At the GGA-PBEsol level, KMgScN2 in P-4m2 (+0.8% uniaxial strain along [001]) shows a volume of 19.0 Å³ per atom.